Computed values

## Cd5O6Zn [C2/m], Si interstitial defect
DFT (r2SCAN) results
remark: may include the filling of a band
interstitial silicon binding energy: 0.02 eV

## La3Ni3Si [C2/m], (20-1) surface
DFT (r2SCAN) results
molecular CH4 adsorption energy (DFT, r2SCAN): -0.14 eV

## U3NbC4 [Pm-3m]
r2SCAN+rVV10 results
modulus of rigidity: 81 GPa
E: 217 GPa

## Ba2SiTe4 [P2_1/m], (011) surface
r2SCAN+rVV10 results
specific surface energy: 0.32 J m⁻²